| crystal | symmetry | functional | electrical resistivity at 300 K [μΩ·cm] |
|---|---|---|---|
| Sc2AsS | R-3m | GGA-PBEsol | 18 |
| Cu3Au-type TiPt3 | - | r²SCAN | 14 |
| Ti2CAs | P63/mmc | r²SCAN | 42 |
| ZrCuGe2 | P4/nmm | r²SCAN | 24 |